DFT results

Compound	Symmetry	System	Theory	Remark	Electron affinity [eV]
Sr2CdO3	P-3m1	(10-10) surface, 15.4 Å film	r²SCAN+rVV10	doubtful: the cells may differ in a second way, such as a distortion that only some of them made, so their differences needn't come from the stated change	2.0
LiAlP2S6	-	sheet	PBEsol+D3(BJ)	-	3.7
roterbärite (CuPdBiSe₃)	-	(001) facet, film thickness 13.3 Å	r²SCAN	-	4.6
KNa₂Sb	-	(110)-oriented film, with a thickness of about 8 Å	HSE06	-	2.8
(11-20) K₂Na₂HgAs₂ surface	R-3m, rhombohedral	film thickness 13.3 Å	r²SCAN+D3(BJ)-ATM	-	2.4
(10-11) Ba₂SeH₂ surface	P-3m1, trigonal	film thickness 6.9 Å	HISS	-	1.2
(100) NaAg₂AsO₄ surface	I-42m, tetragonal	film thickness 7.4 Å	HSE06	-	4.8
LaTaN2O	Pmc21	(010) surface, 11.3 Å film	optB88-vdW	-	3.6